Calculated properties

Formula	Symmetry	Theory	CIE 1976 lightness	a*	CIELAB b*	C* (CIELAB color)
Ta4Nb4W	I4/mmm	r2SCAN meta-GGA	75	2	-2	2
tetragonal Al₄Ir₃La₂Zn	P-4m2	r2SCAN meta-GGA	78	1	-3	3
orthorhombic Ag₂CaIn₃	Immm	r2SCAN meta-GGA	89	0.00	3	3
D024 TiPt3	P63/mmc	r2SCAN meta-GGA	82	1	-5	5
trigonal Ba₂PdZn₆	P-3m1	r2SCAN meta-GGA	84	1	5	5
hexagonal BaHgSn	P6₃/mmc	r2SCAN meta-GGA	73	8	6	10
Pt3Te2	C2/c	r2SCAN meta-GGA	79	1	4	4
hexagonal ErInZn	P6₃/mmc	r2SCAN meta-GGA	72	7	-2	7
AgCuPSe4	I-4	r2SCAN+rVV10	57	-7	5	9
tetragonal BiIn₄Pd₁₅	P4/mmm	r2SCAN meta-GGA	84	0.00	2	2
BaRhIn	C2/m	r2SCAN meta-GGA	77	3	4	5
orthorhombic GeNiSe	Pca2₁	r2SCAN meta-GGA	81	-1	3	3
hexagonal AuC₃V₄	P6₃/mmc	r2SCAN meta-GGA	80	1	7	7
hexagonal AuC₂SbZr₄	P-6m2	r2SCAN meta-GGA	74	4	5	7
Sc4AgInAl2	R-3m	r2SCAN meta-GGA	77	1	5	5
tetragonal La₅Mg	P4/mmm	r2SCAN meta-GGA	83	2	-4	4
CaMnGe3	P63/mmc	r2SCAN meta-GGA	79	-2	2	3
orthorhombic Au₅Mg₆	Immm	r2SCAN meta-GGA	92	-1	0.00	1
Hf4N3	C2/m	r2SCAN meta-GGA	74	0.00	7	7
monoclinic Ba₃Pd₄Sb₄	C2/m	r2SCAN+rVV10	69	-1	11	11
tetragonal Al₂Au₂Sm	P4/nmm	r2SCAN meta-GGA	75	6	6	8
monoclinic Rh₂Ta	C2/m	r2SCAN meta-GGA	80	0.00	-1	1
monoclinic AgLa₂Pt	P2₁/m	r2SCAN meta-GGA	73	6	8	10
TbRe2SiC	Cmcm	r2SCAN meta-GGA	78	-3	10	10
orthorhombic GePt₈Sr₂	Amm2	r2SCAN meta-GGA	82	0.00	4	4
tetragonal BaGeInIr	P4/nmm	r2SCAN meta-GGA	76	-1	15	15
LaRh2Si2	P4/nmm	r2SCAN meta-GGA	73	6	3	6
tetragonal Mg₂PtZn	I-4m2	r2SCAN meta-GGA	83	0.00	6	6
CaThH4	P4/mmm	r2SCAN meta-GGA	63	-2	25	25
triclinic IrNb₄Ru₅	P-1	r2SCAN meta-GGA	82	0.00	0.00	1
orthorhombic Ge₆NiY₂	Cmmm	r2SCAN meta-GGA	80	0.00	6	6
orthorhombic CCr₂	Pnnm	r2SCAN meta-GGA	78	4	5	6